Calculated properties

When TaZrMo2P4 [Pmm2] is calculated with hybrid DFT (HSE06), the wavenumber of the lowest-lying optical phonon at the Brillouin zone centre (negative if imaginary) is 118.8 cm^-1. We ran DFT (PBEsol) on GaBP2 [P3m1] (+2% uniaxial strain along [1-100]) and found that its wavenumber of the lowest-lying optical phonon at the Brillouin zone centre (negative if imaginary) is 113.4 cm^-1, its lattice thermal conductivity (κxx + κyy + κzz)/3 at 300 K is 48.86 W/(m·K), its lattice thermal conductivity perpendicular to the c axis at 300 K is 50.87 W/(m·K), its κL along the c axis at 300 K is 44.85 W/(m·K) and its lattice thermal conductivity (κxx + κyy + κzz)/3 at 300 K with one isotope per element is 51.94 W/(m·K). When δ′-Ti2N (+1% biaxial strain in the (001) plane) is calculated with PET-OMat-S (machine-learned potential), the wavenumber of the lowest-lying optical phonon at the Brillouin zone centre (negative if imaginary) is 201.3 cm^-1. We ran DFT (r2SCAN) on SrLaAgSe3 [Cmcm] and found that its wavenumber of the lowest-lying optical phonon at the Brillouin zone centre (negative if imaginary) is 40.05 cm^-1. When ZnC2N2S2 [C2/m] is calculated with DFT-LDA, the wavenumber of the lowest-lying optical phonon at the Brillouin zone centre (negative if imaginary) is -50.32 cm^-1. We ran hybrid DFT (HSE06) on K2GeClBr3 [Immm] (on the lattice of Rb2GeClBr3) and found that its wavenumber of the lowest-lying optical phonon at the Brillouin zone centre (negative if imaginary) is -137.7 cm^-1. When wurtzite CdO (+4.5% biaxial strain in the (10-10) plane) is calculated with vdW-DF3-opt2, the wavenumber of the lowest-lying optical phonon at the Brillouin zone centre (negative if imaginary) is 48.43 cm^-1. When L12 CrPd3 is calculated with DFT (r2SCAN) (remark: not the ground state), the wavenumber of the lowest-lying optical phonon at the Brillouin zone centre (negative if imaginary) is 140.5 cm^-1. When ordered Al1.5Ga0.5YN3 [P-6m2] is calculated with DFT (r2SCAN), the wavenumber of the lowest-lying optical phonon at the Brillouin zone centre (negative if imaginary) is -296.9 cm^-1, the average electronic part of the relative permittivity is 5.730 and the long-wavelength refractive index n∞ averaged over polarisation directions is 2.394. When stannite Cu2MnSnS4 (+0.5% biaxial strain in the (110) plane) is calculated with DFT (PBEsol), the wavenumber of the lowest-lying optical phonon at the Brillouin zone centre (negative if imaginary) is 72.15 cm^-1. When 2H-WTe2 [P6_3/mmc] (+1% uniaxial strain along [0001]) is calculated with r2SCAN+rVV10, the wavenumber of the lowest-lying optical phonon at the Brillouin zone centre (negative if imaginary) is 19.87 cm^-1, the lattice thermal conductivity (κxx + κyy + κzz)/3 at 300 K is 17.44 W/(m·K), the lattice thermal conductivity perpendicular to the c axis at 300 K is 25.26 W/(m·K), the κL along the c axis at 300 K is 1.815 W/(m·K) and the lattice thermal conductivity (κxx + κyy + κzz)/3 at 300 K with one isotope per element is 17.97 W/(m·K). When As2S5 (amorphous) is measured, the refractive index is 2.2 (at 633 nm). We ran DFT (r2SCAN) on As2S5 [Fdd2] and found that its wavenumber of the lowest-lying optical phonon at the Brillouin zone centre (negative if imaginary) is 23.79 cm^-1, its average electronic part of the relative permittivity is 4.741 and its long-wavelength refractive index n∞ averaged over polarisation directions is 2.177. When AlBAs2 [P-4m2] is calculated with DFT (r2SCAN), the wavenumber of the lowest-lying optical phonon at the Brillouin zone centre (negative if imaginary) is 132.5 cm^-1, the lattice thermal conductivity (κxx + κyy + κzz)/3 at 300 K is 85.98 W/(m·K), the lattice thermal conductivity perpendicular to the c axis at 300 K is 90.41 W/(m·K), the κL along the c axis at 300 K is 77.14 W/(m·K) and the lattice thermal conductivity (κxx + κyy + κzz)/3 at 300 K with one isotope per element is 87.17 W/(m·K). When Cd3ZnSTe3 [R3m] is calculated with Stillinger-Weber (force field), the wavenumber of the lowest-lying optical phonon at the Brillouin zone centre (negative if imaginary) is 37.88 cm^-1. When CdHfN2 [I41/amd] (on the lattice of MgHfN2) is calculated with DFT (PBEsol), the wavenumber of the lowest-lying optical phonon at the Brillouin zone centre (negative if imaginary) is 93.63 cm^-1. We ran DFT (r2SCAN) on Ti4Fe [I4/m] (+0.8% biaxial strain in the (001) plane) and found that its wavenumber of the lowest-lying optical phonon at the Brillouin zone centre (negative if imaginary) is 81.83 cm^-1. When Y3Lu5O4 [C2] is calculated with DFT (r2SCAN), the wavenumber of the lowest-lying optical phonon at the Brillouin zone centre (negative if imaginary) is 48.02 cm^-1. When fluorite-type PtAl2 [Fm-3m] (-1.2% uniaxial strain along [001]) is calculated with DFT-LDA, the wavenumber of the lowest-lying optical phonon at the Brillouin zone centre (negative if imaginary) is 243.9 cm^-1. We ran WC on Ba2PdO4 [Cmmm] and found that its wavenumber of the lowest-lying optical phonon at the Brillouin zone centre (negative if imaginary) is 66.59 cm^-1. We ran DFT (r2SCAN) on PtCoO2 [R-3m] (+1.5% biaxial strain in the (10-10) plane) and found that its wavenumber of the lowest-lying optical phonon at the Brillouin zone centre (negative if imaginary) is 160.5 cm^-1. When BiPSe3 [R3m] (at 3 GPa) is calculated with PET-OMat-S+D3(BJ) (machine-learned potential), the wavenumber of the lowest-lying optical phonon at the Brillouin zone centre (negative if imaginary) is 35.63 cm^-1. When SrCu3O4 [Cmmm] (-1.5% uniaxial strain along [010]) is calculated with DFT (r2SCAN), the wavenumber of the lowest-lying optical phonon at the Brillouin zone centre (negative if imaginary) is 120.5 cm^-1. We ran EAM (force field) on Zr2Fe2Al [Immm] (-3% uniaxial strain along [100]) and found that its wavenumber of the lowest-lying optical phonon at the Brillouin zone centre (negative if imaginary) is 65.64 cm^-1. We ran DFT (PBEsol) on CsBaF3 [R3c] and found that its wavenumber of the lowest-lying optical phonon at the Brillouin zone centre (negative if imaginary) is 52.00 cm^-1, its average electronic part of the relative permittivity is 2.292, its long-wavelength refractive index n∞ averaged over polarisation directions is 1.514 and its extraordinary minus ordinary refractive index is -0.009.